Task: estimate the DFT (r2SCAN) result for GaAlNBi (Pmn2$_1$, orthorhombic).
Answer: reflectance at 589 nm 48.67 %, refractive index n (λ = 589 nm) 2.086, extinction coefficient at 589 nm 2.595, refractive index n (λ = 193 nm) 1.305 and extinction coefficient at 193 nm 1.861

Task: estimate the TASK result for iridium diboride (Pmmn, orthorhombic).
Answer: reflectance at 589 nm 54.17 %, refractive index n (λ = 589 nm) 2.665, extinction coefficient at 589 nm 3.135, refractive index n (λ = 193 nm) 2.173 and extinction coefficient at 193 nm 1.721

Q: What does SG4 give for VMo$_3$ (Fm$\bar{3}$m, cubic) (2.5 GPa)?
A: The reflectance at 589 nm is 61.13 %, the refractive index n (λ = 589 nm) is 3.962, the extinction coefficient at 589 nm is 4.019, the refractive index n (λ = 193 nm) is 0.774 and the extinction coefficient at 193 nm is 3.132.

Task: estimate the evGW0+BSE result for LaYAl$_2$O$_6$ (P$\bar{3}$m1, trigonal).
Answer: reflectance at 589 nm 10.01 % and refractive index n (λ = 589 nm) 1.925

Q: What does DFT-PBEsol give for AgAl (P6/mmm, hexagonal) (with the lattice vectors of AgIn)?
A: The reflectance at 589 nm is 82.04 %, the refractive index n (λ = 589 nm) is 1.319, the extinction coefficient at 589 nm is 4.898, the refractive index n (λ = 193 nm) is 0.711 and the extinction coefficient at 193 nm is 1.380.

Q: What does DFT (r2SCAN) give for Sc2C (P-3m1) (at 4 GPa)?
A: The reflectance at 589 nm is 33.86 %, the refractive index n (λ = 589 nm) is 2.931, the extinction coefficient at 589 nm is 1.508, the refractive index n (λ = 193 nm) is 1.915 and the extinction coefficient at 193 nm is 1.607.

Task: estimate the HSE06+BSE result for CdSc2SnO6 (R3) (+0.5% uniaxial strain along [0001]).
Answer: reflectance at 589 nm 14.22 % and refractive index n (λ = 589 nm) 2.211

Q: What does BEEF-vdW give for Y2Zn17 (R-3m) (-1.2% biaxial strain in the (0001) plane)?
A: The reflectance at 589 nm is 69.55 %, the refractive index n (λ = 589 nm) is 3.872, the extinction coefficient at 589 nm is 5.209, the refractive index n (λ = 193 nm) is 0.349 and the extinction coefficient at 193 nm is 2.032.

Task: estimate the BEEF-vdW result for In$_3$Ga$_3$PSb$_5$ (Pmm2, orthorhombic) (remark: doubtful).
Answer: reflectance at 589 nm 75.55 %, refractive index n (λ = 589 nm) 2.655, extinction coefficient at 589 nm 5.484 and refractive index n (λ = 193 nm) 0.599

Task: estimate the DFT (r2SCAN) result for Y3NiAl3Ge2 (P-62m).
Answer: reflectance at 589 nm 45.88 %, refractive index n (λ = 589 nm) 3.701, extinction coefficient at 589 nm 2.292, refractive index n (λ = 193 nm) 1.207 and extinction coefficient at 193 nm 2.220

Task: estimate the DFT-PBEsol result for Ta$_4$Mo$_3$ (I4/mmm, tetragonal) (under uniaxial strain of +2% in the [100] direction, other dimensions fixed).
Answer: reflectance at 589 nm 56.45 %, refractive index n (λ = 589 nm) 3.501, extinction coefficient at 589 nm 3.450, refractive index n (λ = 193 nm) 1.002 and extinction coefficient at 193 nm 3.028

Task: estimate the DFT-PBEsol result for cubic antiperovskite Sr$_3$SnO (-3% isotropic strain within the (001) plane).
Answer: reflectance at 589 nm 38.38 %, refractive index n (λ = 589 nm) 3.287, extinction coefficient at 589 nm 1.720, refractive index n (λ = 193 nm) 0.978 and extinction coefficient at 193 nm 1.384

Q: What does DFT (r2SCAN) give for dipotassium hexachlororuthenate (P$\bar{3}$m1, trigonal)?
A: The reflectance at 589 nm is 12.93 %, the refractive index n (λ = 589 nm) is 1.901, the extinction coefficient at 589 nm is 0.564, the refractive index n (λ = 193 nm) is 0.949 and the extinction coefficient at 193 nm is 0.640.

Q: What does OFR2 give for VWTi$_2$C$_4$ (R$\bar{3}$m, rhombohedral)?
A: The reflectance at 589 nm is 44.18 %, the refractive index n (λ = 589 nm) is 3.484, the extinction coefficient at 589 nm is 2.205, the refractive index n (λ = 193 nm) is 2.007 and the extinction coefficient at 193 nm is 2.466.

Q: What does DFT (r2SCAN) give for indium metal (I4/mmm, tetragonal) (+3% [001] uniaxial strain)?
A: The reflectance at 589 nm is 88.74 %, the refractive index n (λ = 589 nm) is 1.154, the extinction coefficient at 589 nm is 6.032, the refractive index n (λ = 193 nm) is 0.126 and the extinction coefficient at 193 nm is 1.819.
Experiment gives unstrained In (I4/mmm) a refractive index of 1.29 (at 600 nm, 298 K).

Q: What does DFT (r2SCAN) give for LaIrSbO$_6$ (P312, trigonal) (-3% isotropic strain within the (0001) plane)?
A: The reflectance at 589 nm is 14.70 %, the refractive index n (λ = 589 nm) is 2.243, the extinction coefficient at 589 nm is 0.025, the refractive index n (λ = 193 nm) is 2.576 and the extinction coefficient at 193 nm is 1.198.

Task: estimate the TASK result for V2MoSi (Ama2).
Answer: reflectance at 589 nm 59.07 %, refractive index n (λ = 589 nm) 4.357, extinction coefficient at 589 nm 3.726, refractive index n (λ = 193 nm) 1.624 and extinction coefficient at 193 nm 2.353

Q: What does DFT (r2SCAN) give for Ru$_2$Pd$_3$Pt$_3$ (C222, orthorhombic)?
A: The reflectance at 589 nm is 76.47 %, the refractive index n (λ = 589 nm) is 2.633, the extinction coefficient at 589 nm is 5.617, the refractive index n (λ = 193 nm) is 0.913 and the extinction coefficient at 193 nm is 1.698.

Q: What does TASK give for Pb4Ge3Sn (Cmm2)?
A: The reflectance at 589 nm is 37.49 %, the refractive index n (λ = 589 nm) is 3.149, the extinction coefficient at 589 nm is 1.714, the refractive index n (λ = 193 nm) is 0.867 and the extinction coefficient at 193 nm is 2.073.

Q: What does TASK give for Mg$_2$Ga$_2$O$_5$ (P6$_3$/mmc, hexagonal)?
A: The reflectance at 589 nm is 6.857 %, the refractive index n (λ = 589 nm) is 1.710, the extinction coefficient at 589 nm is 0.000, the refractive index n (λ = 193 nm) is 1.863 and the extinction coefficient at 193 nm is 0.279.

Task: estimate the DFT (r2SCAN) result for Fe$_4$Rh$_5$Zn (P4/mmm, tetragonal).
Answer: reflectance at 589 nm 58.35 %, refractive index n (λ = 589 nm) 4.093, extinction coefficient at 589 nm 3.656, refractive index n (λ = 193 nm) 1.178 and extinction coefficient at 193 nm 1.755

Q: What does HSE06+BSE give for CuYS$_2$ (P$\bar{4}$m2, tetragonal)?
A: The reflectance at 589 nm is 24.29 % and the refractive index n (λ = 589 nm) is 2.943.

Task: estimate the DFT (r2SCAN) result for Ti$_4$N$_5$ (I4/m, tetragonal) (applied [110]–[001] shear of +1.8%).
Answer: reflectance at 589 nm 39.94 %, refractive index n (λ = 589 nm) 3.604, extinction coefficient at 589 nm 1.674, refractive index n (λ = 193 nm) 2.176 and extinction coefficient at 193 nm 1.973

Task: estimate the DFT-PBEsol result for zirconium disilicide (Cmcm, orthorhombic).
Answer: reflectance at 589 nm 53.68 %, refractive index n (λ = 589 nm) 4.466, extinction coefficient at 589 nm 2.947, refractive index n (λ = 193 nm) 1.538 and extinction coefficient at 193 nm 3.040
Experiment gives it a refractive index of 3.544.

Task: estimate the DFT (r2SCAN) result for ordered Zr$_{0.5}$Ti$_{0.5}$NiAuAl (P3m1, trigonal).
Answer: reflectance at 589 nm 50.94 %, refractive index n (λ = 589 nm) 3.969, extinction coefficient at 589 nm 2.769, refractive index n (λ = 193 nm) 1.603 and extinction coefficient at 193 nm 2.176

Task: estimate the DFT-PBEsol result for Cs$_2$PtF$_5$ (P4/mmm, tetragonal) (with the lattice vectors of Fr$_2$PtF$_5$) (remark: doubtful: the k-mesh, or the interpolation on it, may be too coarse).
Answer: reflectance at 589 nm 1.321 %, refractive index n (λ = 589 nm) 0.803 and extinction coefficient at 589 nm 0.063

Q: What does DFT (r2SCAN) give for ThCuPO (P4/nmm) (+2% biaxial strain in the (110) plane, other dimensions held)?
A: The reflectance at 589 nm is 41.84 %, the refractive index n (λ = 589 nm) is 4.216, the extinction coefficient at 589 nm is 1.337, the refractive index n (λ = 193 nm) is 2.246 and the extinction coefficient at 193 nm is 1.903.

Task: estimate the DFT-PBEsol result for Mg$_7$MnO$_8$ (P4/mmm, tetragonal) (under uniaxial strain of +1% in the [110] direction, other dimensions fixed).
Answer: reflectance at 589 nm 9.750 %, refractive index n (λ = 589 nm) 1.908, extinction coefficient at 589 nm 0.002, refractive index n (λ = 193 nm) 2.006 and extinction coefficient at 193 nm 0.497

Q: What does rev-vdW-DF2 give for TiTa2S2Se4 (P3m1)?
A: The reflectance at 589 nm is 28.46 %, the refractive index n (λ = 589 nm) is 3.138, the extinction coefficient at 589 nm is 0.650, the refractive index n (λ = 193 nm) is 1.653 and the extinction coefficient at 193 nm is 2.033.

Q: What does DFT-PBEsol give for Ga3AlN2As2 (Pm) (on the lattice of Ga3AlN2P2)?
A: The reflectance at 589 nm is 31.25 %, the refractive index n (λ = 589 nm) is 3.493, the extinction coefficient at 589 nm is 0.371, the refractive index n (λ = 193 nm) is 1.787 and the extinction coefficient at 193 nm is 2.526.

Q: What does DFT (r2SCAN) give for V$_4$Mo$_3$Ni (P4/mmm, tetragonal)?
A: The reflectance at 589 nm is 60.83 %, the refractive index n (λ = 589 nm) is 3.490, the extinction coefficient at 589 nm is 3.935, the refractive index n (λ = 193 nm) is 0.777 and the extinction coefficient at 193 nm is 2.776.

Q: What does MS0 give for Sr$_2$MgAg$_4$Ga$_3$ (P$\bar{4}$m2, tetragonal)?
A: The reflectance at 589 nm is 71.35 %, the refractive index n (λ = 589 nm) is 1.402, the extinction coefficient at 589 nm is 3.715, the refractive index n (λ = 193 nm) is 0.933 and the extinction coefficient at 193 nm is 1.600.